Simulation summary

- CoF3 [C2/m]: PBE+U D<sub>calc</sub> 3.54 g/cc; vs experimental value: CoF3 (hexagonal, R-3c): density 3.88 g/cm³